Computed values

HSE06 hybrid DFT gives orthorhombic HgInF5 in Pmmm, orthorhombic a formation energy from the elements of -2.14 eV per atom.